Calculated properties

TlRb$_3$At$_4$ (No. 139) was studied in r²SCAN+rVV10, where its average Bader volume per Rb atom equals 30.7 Å³, its average Bader volume per Tl atom equals 37.0 Å³ and its average Bader volume per At atom equals 66.7 Å³. Within r²SCAN, SrGe4O9 (P321) is found to have an elastic modulus c$_{11}$ of 147 GPa, an elastic modulus c$_{12}$ of 71.6 GPa, an elastic modulus c$_{13}$ of 64.7 GPa, an elastic modulus c$_{33}$ of 208 GPa, an elastic modulus c$_{44}$ of 43.2 GPa and an elastic modulus c$_{14}$ of 5.8 GPa.